Compound & Space group & System & Functional & Remark & Result \\
\hline
low-density amorphous InGaZnO$_{4}$ (5.24 g/cm³) & - & O atom (bonded to 2 In and 1 Zn; to 3 In and 1 Zn without the defect; 2.47 Å from the defect) at an O vacancy holding two H (charge +2; as one H on metal and a hydroxyl; the missing O was bonded to 2 In and 2 Zn; nearest metals In at 2.0 Å, In at 2.2 Å, Zn at 2.2 Å, Zn at 2.3 Å and Ga at 3.4 Å) & r²SCAN & such values missed their lab check; a learned potential made the glass & quadrupole coupling C_Q of ¹⁷O 2.62 MHz; field-gradient asymmetry η 0.44 \\
F$_{2}$ on unpassivated NiAl(110) & - & coverage 1.08 per nm², reacted: split into 2 × F (on Al), 1 F-F bond opened & r2SCAN+rVV10 & - & net Bader charge on the adsorbate's original atoms -1.91 e; work function change on adsorption 0.09 eV \\
an O vacancy in amorphous Ga-Zn oxide (Ga:Zn = 2:1) & - & 168-atom sample no. 7, Fermi level at the conduction band minimum, against ½O2 & r²SCAN & a learned potential made the glass; not checked against measurements; corrected for the glass's own relaxation & lowest formation energy plus long-range migration barrier (charge +2) 4.35 eV \\
wurtzite BeO & - & O-site F, q = +1, defect density 1×10²⁰ cm⁻³, without phonon-carrier scattering, orientational average & r2SCAN + T-matrix and Boltzmann transport & this method missed its lab check on dopants that give free carriers; the defect's scattering is probably a little low & lattice thermal conductivity at 300 K (with only the defect's force-constant change) 244 W/(m K) \\
adsorbate-free Si(001)-(2×1) with one As atom immediately below the reaction site & - & reaction PH3(g) → PH2* + H* (dissociative adsorption) at the two atoms of one dimer (bare Si and bare Si), 2.36 nm² supercell & transition-state theory on r2SCAN+rVV10 & this method missed its lab check on barriers & log10 of the rate constant of crossing the barrier in s⁻¹ (from the adsorbed state, 1000 °C) 9.8 \\
SiN:H (amorphous, H content 20 at.%, model Si$_{44}$N$_{62}$H$_{26}$) & - & one H2O molecule, lowest-energy interstitial site of one cell, centre 2.13 Å from the nearest pristine host atom, shortest contact with the host H···N 1.90 Å & PBE0-D3(BJ) on r2SCAN+rVV10 geometries & not checked against measurements; the glass is a bond-switching model; for the intact gas, which may also react with the glass & solution energy (from the free gas, negative if bound) -0.86 eV \\
Co(0001) with adsorbed CoO & - & - & detailed balance with unit sticking on rev-vdW-DF2 & this method missed its lab check on binding energies & log10 of the desorption rate constant in s⁻¹ (200 °C) -31.0; log10 of the desorption rate constant in s⁻¹ (300 °C) -22.6; log10 of the desorption rate constant in s⁻¹ (400 °C) -16.8 \\
second transition state in the aqueous cleavage of the Si-O bond of Si(CH3)3-OSi(CH3)2(OSi(CH3)3) by OH⁻ & - & 3 further explicit waters, etchant at 1 mol/L, associative path; at this point: Si-O breaks & ωB97M-V/SMD//B3LYP-D4 & - & Si-O Wiberg bond order (bond to the leaving group) 0.18; intrinsic atomic orbital charge on the central Si 1.53 e; intrinsic atomic orbital charge on the leaving O -1.03 e \\
elementary step Al(N(CH$_{3}$)$_{2}$)2* + Ti(CH$_{3}$)Cl$_{3}$* → Al(N(CH$_{3}$)$_{2}$)2Cl* + Ti(CH$_{3}$)Cl$_{2}$* on γ-TiAl(110) with Al termination & - & - & harmonic transition-state theory on RPBE//rev-vdW-DF2 & may include the slab's own magnetism; close to its periodic image, so may depend on the cell's size & log10 of the backward rate constant in s⁻¹ (300 °C, per site at unit coverages) 8.1 \\
Mo & Im-3m & step along [010] on the (100) surface, unreconstructed, one layer high, from the vicinal (701) surface with terraces 10.9 Å wide, mean over the Mo atoms with 9 neighbours within 3.25 Å & GGA-PBEsol & - & outward displacement from the bulk site (normal to the vicinal surface) -0.17 Å; mean change in its bond lengths from the bulk -2.2 %; centre of its occupied d states (relative to the Fermi level) -1.95 eV \\
a-InGaZnO (In:Ga:Zn = 4:1:1) & - & O atom (bonded to 4 In; 3.05 Å from the defect) at an O vacancy (charge +2; the missing O was bonded to 3 In and 1 Ga; nearest metals In at 2.2 Å, Ga at 2.2 Å, In at 2.4 Å, In at 2.7 Å and Zn at 3.0 Å) & LAK on r2SCAN geometries & such values missed their lab check; a learned potential made the glass; includes a lasting rearrangement of the glass & quadrupole coupling C_Q of ¹⁷O 3.39 MHz \\
clean C54-TiSi$_{2}$(001) & - & reaction Ru(tmm)(CO)3 → Ru(tmm)(CO)2* + CO* (Ru(tmm)(CO)3 = tricarbonyl(trimethylenemethane)ruthenium) at a full inhibitor layer of butanethiol (bound by BuSH → C4H9S* + H*; 5.1 per nm²), less one molecule per cell,, 10 Pa gas pressure, 1.57 nm² cell & transition-state theory on r2SCAN+rVV10 & not checked against measurements; from a constrained structure, not a true saddle; the product can fall back, so it assumes a further step that takes 1 s; the slab has a lower form; with estimated vibrations & log10 of the net rate per site in s⁻¹, ignoring competing reactions (150 °C) -19.4; log10 of the net rate per site in s⁻¹, ignoring competing reactions (250 °C) -18.6; log10 of the net rate per site in s⁻¹, ignoring competing reactions (350 °C) -18.0 \\
the reaction N2* → 2 N* on Si-terminated TiSi(210) (axes b < c < a) & - & - & RPBE//rev-vdW-DF2 & not checked against measurements & reaction energy (each species adsorbed separately) -1.17 eV \\
ligand exchange between [Sn(OH)$_{6}$]²⁻ and HF in water (yielding [SnF(OH)$_{5}$]²⁻ + H$_{2}$O) & - & - & PBE0-D3(BJ)/SMD//B3LYP-D4 with 12 explicit outer waters & not checked against measurements, and ωB97M-V/SMD's mean absolute error on binding constants is 1.8 log units & log10 of the equilibrium constant at 25 °C 6.4 \\
gaseous WOF & - & - & ωB97M(2)//PBE0-D3(BJ) & - & energy of the broken-symmetry doublet relative to the quartet 48.4 kJ/mol \\
gas-phase dissociative electron attachment e⁻ + Si(iPr)F2 → Si(iPr)F⁻ + F & - & - & CCSD(T)//ωB97X-D3(BJ) & not checked against measurements & thermochemical threshold energy at 0 K 4.69 eV \\
conversion of surface-bound Al(CH₃)₂ and RuCl₂(CO)₃ into surface-bound Al(CH₃)₂Cl and RuCl(CO)₃ on Ru(0001) & - & - & harmonic transition-state theory on RPBE//rev-vdW-DF2 & only an estimate, as no saddle converged & log10 of the forward rate constant in s⁻¹ (200 °C, per site at unit coverages) 5.6; log10 of the forward rate constant in s⁻¹ (300 °C, per site at unit coverages) 6.6; log10 of the forward rate constant in s⁻¹ (400 °C, per site at unit coverages) 7.3; log10 of the backward rate constant in s⁻¹ (300 °C, per site at unit coverages) 8.2 \\
clean InN(0001) with N adatoms & - & reaction 2 N (adatoms) → N2(g) (desorption of a group V dimer) at two adatoms in neighbouring hollows (bare N and bare N), not counting the cost of moving one adatom there from the 2×2 pattern, 1.30 nm² cell & r2SCAN+rVV10 & not checked against measurements & reaction energy (to the separated products) -2.40 eV; reaction energy (to the adsorbed products, before desorption) -2.63 eV; desorption energy of the gaseous product 0.23 eV \\
OH-terminated amorphous Al$_{2}$O$_{3}$ (7.2 OH nm⁻²) & - & trimethylgallium adsorbed on a full inhibitor layer of (dimethylamino)trimethylsilane (bound by SiMe3(NMe2) + H* → SiC3H9* + C2H7N; 2.7 per nm²), less one molecule per cell,, 10 Pa gas pressure, 1.11 nm² cell & transition-state theory on rev-vdW-DF2//r2SCAN+rVV10 & not checked against measurements; one patch of a glass that a learned potential made; the slab has a lower form; with estimated vibrations & log10 of the equilibrium fractional coverage by the intact molecule, ignoring reactions (250 °C) -5.5 \\
2H-Se$_{2}$W & - & Se-site Bi & HSE & not checked against measurements & emission width at 300 K (electron capture at charge 0) 0.17 eV \\
lutetium-doped Al$_{0.83}$Sc$_{0.17}$N, rocksalt phase, doping level 4.17% of cation sites & - & fully relaxed, single Al$_{38}$Sc$_{8}$Lu$_{2}$N$_{48}$ SQS & GGA-PBEsol & the same calculation in r2SCAN+rVV10 missed its lab check & energy relative to the wurtzite phase 136.2 meV per formula unit \\
amorphous SiO2 with 4.1 OH per nm² & - & reaction PhPO3H2 → C6H6O3P* + H* (by O-H scission, opening one of the surface's Si-O bonds; PhPO3H2 = phenylphosphonic acid), 1.45 nm² cell, gas at 10 Pa & transition-state theory on r2SCAN+rVV10 & this method missed its lab check on sticking probabilities; one patch of a glass that a learned potential made; the product can fall back, so it assumes a further step that takes 1 s; the slab has a lower form; with estimated vibrations & log10 of the net rate per site in s⁻¹, ignoring competing reactions (150 °C) -4.1; log10 of the net rate per site in s⁻¹, ignoring competing reactions (250 °C) -3.9; log10 of the net rate per site in s⁻¹, ignoring competing reactions (350 °C) -5.7; log10 of the net rate per site in s⁻¹, ignoring competing reactions (450 °C) -7.2 \\
single interstitial Mo atom in a-Si$_{4}$O$_{5}$N$_{2}$ & - & E$_{F}$ − E$_{VBM}$ = E$_{g}$/2 & r2SCAN+rVV10 on r2SCAN geometries & not checked against measurements; a learned potential made the glass; no lower charge was tried & most stable charge state 0.00 e \\
HCOOH adsorbed on Rh(211) precovered with 1.7 hfac per nm² & - & 1.78 nm² cell, hfac: hexafluoroacetylacetonate & rev-vdW-DF2 & this method missed its lab check on clean surfaces; the search may have missed a lower arrangement of the layer & adsorption energy (negative if bound) -1.13 eV \\